First-principles data

| compound | space group | system | method | result |
|---|---|---|---|---|
| AlBN2 | R3m | - | HSE06+BSE | BSE refractive index at 589 nm 2.267 |
| Pd4AuSn | C2/m | uniaxial strain ε = +0.75% along [001] | DFT-r2SCAN | density of states within about 0.2 eV of the Fermi energy 0.374 states/eV per atom; E_strain 0.228 meV atom⁻¹; σ (uniaxial, tension positive) 0.627 GPa |